{"compound": "YCo2B2", "space_group": "Fddd", "method": "WC", "theoretical bandgap energy [eV]": 0.00}